Calculated properties

Calculations on Cl substitution for Si at the (101) TB in MnP-type NiSi (one solute atom per 1.01 nm²) with RPBE (remark: not checked against measurements) yield an impurity segregation energy at the most favourable site with respect to a substitutional lattice site in bulk NiSi (negative = exothermic) of -0.56 eV.